* a-Al₂SiO₅, reaction Si-O + H2 → Si-H + H-O of one molecule with one Si-O bond, at one 1.57 Å bond of the attacked SiO4 unit, selected for low transition-state energy, the leaving O bridging 1 Si and 1 Al at an angle of 147°: r2SCAN on r2SCAN+rVV10 geometries (remark: barely checked against measurements; a learned potential made the glass; other bonds change too; probably about 0.2 eV too low, to judge by coupled cluster on molecules; the search is unsure in glasses with a metal; the highest of 2 saddles; the attacked bond doesn't fully break) ETS (vs. free gas + empty glass) 1.58 eV, reaction barrier measured from the molecule's most stable state beside the bond 1.38 eV
* F-terminated α-cristobalite SiO₂(101) (4.9 F nm⁻²), etch step (*O)2SiF2 + ClF3(g) → (*O)SiF3 + *OClF2 (ClF3 breaking the Si-O back bond; once the site has reacted with 1 HF), 1.63 nm² slab model: HSE06-D3(BJ)//r2SCAN+rVV10 with a ωB97M-V cluster correction (remark: r2SCAN+rVV10 missed its lab check on barriers; a lower path may exist) transition-state energy relative to the separated reactants 0.77 eV, reverse barrier 0.90 eV
* amorphous MgSiO3, reaction Mg-O + H2 → Mg-H + H-O of one molecule with one Mg-O bond, at one 1.91 Å bond picked for a low transition state, with the attacked Mg bonded to 5 O, and the leaving O to 1 Si and 2 Mg at angles of 88° and 170° to the bond: rev-vdW-DF2 on r2SCAN+rVV10 geometries (remark: barely checked against measurements; a learned potential made the glass; other bonds change too; probably about 0.2 eV too low, to judge by coupled cluster on molecules; the search is unsure in glasses with a metal; the attacked bond doesn't fully break) ETS (vs. free gas + empty glass) 1.19 eV, reaction barrier measured from the molecule's most stable state beside the bond 1.38 eV
* Ge(100)-(2×1) slab fully Cl-capped at the dimers, one Cl per dimer atom, etch step Br(g) → Br (on the site's own Ge), with none of the surface's bonds parted (the first reaction of Br• near the Ge-Ge dimer bond of (*Ge)2(*GeCl)GeCl), A = 1.28 nm² per surface cell: HSE06-D3(BJ)//r2SCAN+rVV10 (remark: this method missed its lab check on barriers; a barrierless path may exist; another bond may react more easily; its electronic state is in doubt; semilocal DFT tends to lower or remove radicals' barriers; the etchant has already bound at the start; the saddle may be that of another motion; without the halogen atom's spin-orbit coupling) transition-state energy relative to the separated reactants -0.58 eV
* non-crystalline SiC hydrogenated to 42 at.% H (cell formula Si₄₀C₄₄H₆₀), reaction Si-H + HBr → Si-Br + H2 of one molecule with one Si-H bond, cleavage of one 1.49 Å bond chosen for a low-lying product, between an attacked Si bonded to 1 H and 3 C and a leaving H bonded to 1 Si: r2SCAN+rVV10 (remark: barely checked against measurements; the glass is a bond-switching model; probably about 0.2 eV too low, to judge by coupled cluster on molecules) ETS (vs. free gas + empty glass) 0.70 eV, reaction barrier measured from the molecule's most stable state beside the bond 0.45 eV
* amorphous SiO₂ with one OH group per six Si atoms (Si₃₆O₇₅H₆ model), reaction Si-O + H2S → Si-SH + H-O of one molecule with one Si-O bond, one representative site, d(Si–O) = 1.59 Å, ∠Si–O–Si = 172°, attacked Si bound to 4 O, leaving O to 2 Si: r2SCAN+rVV10 (remark: barely checked against measurements; the glass is a bond-switching model; probably about 0.2 eV too low, to judge by coupled cluster on molecules; the attacked bond doesn't fully break) ETS (vs. free gas + empty glass) 2.21 eV, reaction barrier measured from the molecule's most stable state beside the bond 1.97 eV
* a-GeSe, reaction Ge-Se + HF → Ge-F + H-Se of one molecule with one Ge-Se bond, single typical bond, r = 2.37 Å, nearest neighbors 2 Se + 2 Ge for the attacked Ge and 2 Ge for the leaving Se, θ(Ge–Se–Ge) = 107°: r2SCAN+rVV10 (remark: barely checked against measurements; a learned potential made the glass; probably about 0.2 eV too low, to judge by coupled cluster on molecules) ETS (vs. free gas + empty glass) 1.06 eV
* hydrogenated amorphous silicon (a-Si:H) containing 10% hydrogen (H₁₂Si₁₀₈ supercell), reaction Si-Si + CH3OH → Si-OCH3 + H-Si of one molecule with one Si-Si bond, representative site, bond length 2.36 Å, first shell of attacked Si: 4 Si, first shell of leaving Si: 4 Si at 88°, 102°, 111° to the bond: PBE0-D3(BJ) on r2SCAN+rVV10 geometries (remark: barely checked against measurements; a learned potential made the glass; some cells of the glass have a lower form; probably about 0.2 eV too low, to judge by coupled cluster on molecules; the highest of 3 saddles) ETS (vs. free gas + empty glass) 2.90 eV
* F/NH-terminated β-Si₃N₄(0001) (6.0 F/nm², 6.0 NH/nm²), etch step (*N)SiF3 + Cl(g) → *N• + SiClF3(g) (Cl• breaking the last Si-N back bond, from the Si side; once the site has reacted with 2 HF), A = 1.50 nm² per surface cell: HSE06-D3(BJ)//r2SCAN+rVV10 with a CCSD(T) cluster correction (remark: this method missed its lab check on barriers; semilocal DFT tends to lower or remove radicals' barriers; without the halogen atom's spin-orbit coupling) transition-state energy relative to the separated reactants 0.63 eV
* bare Cu2O(111), reaction InMe3 → InMe2* + Me* (dissociative adsorption), 1.24 nm² cell: HSE06-D3(BJ)//r2SCAN+rVV10 (remark: r2SCAN+rVV10 missed its lab check on barriers; a lower path may exist; the reference surface relaxed to a lower form; the surface rearranged as it relaxed) transition-state energy relative to the separated reactants -1.92 eV, reverse barrier 0.20 eV
* a-SnO₂, reaction Sn-O + H2 → Sn-H + H-O of one molecule with one Sn-O bond, at one Sn–O–Sn bridge of 128° chosen for a low-energy transition state and product, scissile bond 1.93 Å, 5 O around the attacked Sn, 2 Sn around the leaving O: PBE0-D3(BJ) on r2SCAN+rVV10 geometries (remark: barely checked against measurements; a learned potential made the glass; probably about 0.2 eV too low, to judge by coupled cluster on molecules; the search is unsure in glasses with a metal; reducing the cations instead may be far more favourable; the attacked bond doesn't fully break) ETS (vs. free gas + empty glass) 0.53 eV, reaction barrier measured from the molecule's most stable state beside the bond 0.26 eV
* a-Si₂N₂O, reaction Si-O + H2S → Si-SH + H-O of one molecule with one Si-O bond, attack at Si bearing 3 O and 1 N, leaving O 2-fold coordinated by Si with a 120° bond angle, one 1.63 Å bond chosen for low TS and product energies: r2SCAN on r2SCAN+rVV10 geometries (remark: barely checked against measurements; a learned potential made the glass; probably about 0.2 eV too low, to judge by coupled cluster on molecules; the attacked bond doesn't fully break) ETS (vs. free gas + empty glass) 1.08 eV, reaction barrier measured from the molecule's most stable state beside the bond 0.58 eV